## PdTiTeO6 in No. 163
r2SCAN results
modulus of the Pd atomic spin moment with SO coupling: 1.34 μ_B